Q: What does PBEsol on rescaled r²SCAN geometries give for Br trapped at a vacancy of Cu in CuAl2 in I4/mcm (Br next to 6 Al and 2 Cu, one Al atom moved from its own site to a site of Cu) (remark: not checked against measurements; the small cell strains the interstitial, raising its energy)?
A: The binding energy of interstitial bromine to the vacancy excluding ZPE (positive for attraction) is 1.13 eV and the vacancy trap binding energy for the bromine interstitial (attraction positive, r2SCAN ZPVE included) is 1.14 eV.

Q: What does r²SCAN+rVV10 on rescaled r²SCAN geometries give for bromine trapped by the nickel vacancy in nickel monoaluminide in Pm-3m (Br next to 8 Al and 6 Ni) (remark: not checked against measurements; the small cell strains the interstitial, raising its energy)?
A: The binding energy of interstitial bromine to the vacancy excluding ZPE (positive for attraction) is 4.01 eV and the vacancy trap binding energy for the bromine interstitial (attraction positive, r2SCAN ZPVE included) is 4.03 eV.